Computed values

crystal; system; functional; remark; result
wurtzite ZnO with Ca on 25% of the cation sites; (0001) film at -2% biaxial strain, one quasi-random Zn36Ca12O48 cell; DFT (LDA); not checked against measurements; "lattice constant a 3.257 angstrom; c-axis length 5.310 angstrom"
orthorhombic Pca2_1 Hf0.5Zr0.5O2 with Al and Gd on 3.12% and 3.12% of the cation sites and compensating V_O on 1.56% of the O sites; zero pressure, one Hf15Zr15AlGdO63 SQS; DFT (LDA); not checked against measurements; "lattice constant a 5.200 angstrom; unit-cell parameter b 5.008 angstrom; c-axis length 5.034 angstrom"
Sn-alloyed BaZrO3 perovskite with 6 Sn on the Zr sublattice per 8 formula units; one stress-free SQS supercell, P4/mmm symmetry, apc ≤ bpc ≤ cpc; r²SCAN+rVV10; not checked against measurements; "a 4.134 angstrom; b lattice parameter 4.134 angstrom; cell length c 4.151 angstrom; cell volume per formula unit 70.94 Å3; avg. ∠M–X–M (X = anion linking MX₆ octahedra) 180.0 deg"
layered hexagonal phase of Zn0.67Mg0.33O with yttrium on 12.5% of the cation sites and a compensating cation-vacancy concentration of 6.25% of those sites, constrained to stay flat; zero pressure, one Zn23Mg16Y6O48 SQS; DFT-r2SCAN; not checked against measurements; "lattice constant a 3.515 angstrom; c-axis length 4.429 angstrom"
rutile TiO2 supercell (16 formula units) with 2 Y and 1 Mo substituting for Ti atoms; most stable configuration found, cell and ions fully relaxed, P1 symmetry, ideal rutile axes (a ≤ b); r²SCAN+rVV10; "not checked against measurements; the rutile cell is partly reconstructed; the rutile cell can't hold a distortion that may lower it"; "a 4.630 angstrom; b lattice parameter 4.658 angstrom; cell length c 3.037 angstrom; cell volume per formula unit 32.75 Å3; maximum deviation of the cell angles from 90° 1.0 deg"
Sr- and Ta-codoped o-ZrO2 (Pca2₁), Sr at 6.25% and Ta at 12.5% of the cation sublattice; zero pressure, one Zr26Ta4Sr2O64 SQS; DFT (LDA); not checked against measurements; "lattice constant a 5.217 angstrom; unit-cell parameter b 5.025 angstrom; c-axis length 5.071 angstrom"
rock salt Al0.75Sc0.25N with As on 4.17% of the anion sites; zero pressure, one Al36Sc12N46As2 SQS; DFT-r2SCAN; not checked against measurements; lattice constant a 4.241 angstrom
Sr5Ti4O13 in the Ruddlesden-Popper structure with aluminum and niobium dopants on titanium sites (1 Al and 1 Nb in 2 formula units); most stable ordering found, fully relaxed to zero stress, space group C2, a ≤ b in the undistorted Ruddlesden-Popper cell; DFT (LDA); not checked against measurements; "a 3.846 angstrom; b lattice parameter 3.846 angstrom; cell length c 35.559 angstrom; cell volume per formula unit 262.95 Å3; avg. ∠M–X–M (X = anion linking MX₆ octahedra) 175.4 deg"
Y- and V-codoped o-Hf0.5Zr0.5O2 (Pca2₁), Y at 9.38% and V at 9.38% of the cation sublattice; zero pressure, one Hf13Zr13Y3V3O64 SQS; DFT-r2SCAN; "not checked against measurements; the polar phase is strongly distorted"; "lattice constant a 5.355 angstrom; unit-cell parameter b 5.053 angstrom; c-axis length 5.099 angstrom"
layered hexagonal (held flat) AlN with Zn on 8.33% of the cation sites and Zr on 8.33% of the cation sites; clamped to the wurtzite phase's (0001) plane at -3% biaxial strain, one quasi-random Al40Zn4Zr4N48 cell; DFT-r2SCAN; not checked against measurements; "lattice constant a 3.074 angstrom; c-axis length 4.866 angstrom"
Y- and Mo-codoped o-Hf0.5Zr0.5O2 (Pca2₁), Y at 12.5% and Mo at 6.25% of the cation sublattice; zero pressure, one Hf13Zr13Y4Mo2O64 SQS; DFT-r2SCAN; not checked against measurements; "lattice constant a 5.312 angstrom; unit-cell parameter b 5.087 angstrom; c-axis length 5.110 angstrom"
zinc blende AlN with In on 4.17% of the cation sites and Lu on 4.17% of the cation sites; stress-free, one quasi-random Al44In2Lu2N48 cell; r²SCAN+rVV10; not checked against measurements; lattice constant a 4.420 angstrom
layered hexagonal Al0.67Sc0.33N co-doped with 4.17 cat% Mg and 4.17 cat% Si, held flat; zero pressure, one Al28Sc16Si2Mg2N48 SQS; DFT-PBEsol; not checked against measurements; "lattice constant a 3.444 angstrom; c-axis length 4.256 angstrom"
rutile TiO2 with 2 Y for Ti and 1 O vacancy in 8 formula units; lowest arrangement found, (110) film clamped to the lattice of MoO2, space group P1, the ideal rutile cell's axes a ≤ b; r²SCAN+rVV10; "not checked against measurements; the rutile cell is partly reconstructed; functionals give different space groups; for one orientation of the dopants; the film keeps a shear from its dopants' order"; "a 4.833 angstrom; b lattice parameter 5.364 angstrom; cell length c 2.786 angstrom"